Calculated properties

LAK gives Sc substituting for W in NbWSe4 (P-6m2) (1 in 4) (remark: doubtful) a density of states within about 0.4 eV of the Fermi energy of 0.590 states/eV per atom.
PBEsol predicts that body-centered cubic strontium (remark: doubtful: the average over energy may be far from the value at the Fermi level itself, and can even change the other way) has a density of states within about 0.4 eV of the Fermi energy of 1.298 states/eV per atom.
WC predicts that NiCo₃Si₈ (#221) has a density of states within about 0.4 eV of the Fermi energy of 0.280 states/eV per atom.
r2SCAN+rVV10 gives titanium arsenide (#194) a density of states within about 0.4 eV of the Fermi energy of 0.520 states/eV per atom.
GFN1-xTB (tight binding) predicts that silicon carbide (#5) has a density of states within about 0.4 eV of the Fermi energy of 0.214 states/eV per atom.
PBE gives the point defect W_Hf (12-fold site) in Al₂Hf₃Ca₃C₂ (#115) (8.33% W) a density of states within about 0.4 eV of the Fermi energy of 0.437 states/eV per atom.
LDA (VWN) predicts that CuO (P63mc) has a density of states within about 0.4 eV of the Fermi energy of 0.997 states/eV per atom.
r²SCAN gives the point defect Hᵢ× in In₂Ru (#70) (24-atom cell) a density of states within about 0.4 eV of the Fermi energy of 0.291 states/eV per atom.
optB88-vdW gives the point defect Ga_Si× in Ga₂Li₂SiGe (#115) (24-atom cell) a density of states within about 0.4 eV of the Fermi energy of 0.105 states/eV per atom.
PW91 predicts that the point defect Au_Ag in 3C-silver (12.5% Au) (remark: doubtful: the k-mesh, or the interpolation on it, may be too coarse) has a density of states within about 0.4 eV of the Fermi energy of 0.296 states/eV per atom.
PBE predicts that Si₂CGe (#156) has a density of states within about 0.4 eV of the Fermi energy of 0.215 states/eV per atom.
r²SCAN predicts that the point defect P_N (next to 1 Cr and 5 Ti) in CrTi₃N₄ (#123) (1 in 16) has a density of states within about 0.4 eV of the Fermi energy of 0.428 states/eV per atom, a spin polarisation of the electronic states near the Fermi level of 1.90 %, a total spin moment per cell of 0.509 Bohr magnetons and a max. atomic spin moment ms of 2.813 Bohr magnetons.